Q: What does PBE+U give for Cd6MnO8 in Fm-3m?
A: The largest local spin magnetic moment μ_spin is 3.230 Bohr magnetons.

Q: What does PBE+U give for Ag6V2O7 in P2/c?
A: The largest local spin magnetic moment μ_spin is 0.000 Bohr magnetons.